{"formula": "(111) surface of iridium with 25% of its fcc hollows occupied by oxygen in a 2×2 superstructure", "case": "surface Ir atom (bonded to 9 Ir, and to Si of the adsorbate; 1.2 Å below the adsorbate-free surface's top heavy atom) beside intact adsorbed SiH3, coverage 0.98 × 10¹⁴ cm⁻²", "xc": "r2SCAN+rVV10", "remark": "at best metastable, as a reacted form is lower", "shortest bond length Ir-Ir [Å]": 2.71, "longest bond length Ir-Ir [Å]": 2.75, "bond length Ir-Si (to the adsorbate) [Å]": 2.39}